First-principles data

BeZn2S3 (Imm2), at 9 GPa
functional: TM
average volume per atom: 16.0 Å3/atom

Zn3CdAs4P4 (P1)
functional: GGA-PBEsol
average volume per atom: 20.2 Å3/atom

CsCdTlF4 (I4mm), on the lattice of CsMgTlF4
functional: DD-r²SCANH+SOC
theoretical energy gap: 6.24 eV

Cu2ZnPbS4 (I-42m)
functional: r2SCAN meta-GGA
ΔHf: -0.49 eV atom⁻¹

Nb2Fe (P-3m1), at 2.5 gigapascals
functional: HSE06 hybrid DFT
average volume per atom: 15.0 Å3/atom

Ba2ZnH6 (P-3m1), +2.4% biaxial strain in the (0001) plane
functional: r²SCAN+D4
theoretical energy gap: 1.87 eV

CsBaCO3F (P-6m2)
functional: GGA-PBEsol
conduction-band effective mass: 0.52 m_e

In5GaAs2Bi4 (C2)
functional: PET-OMAD-S (machine-learned potential)
lowest ω_opt(Γ) (< 0 if imaginary): 23.40 1/cm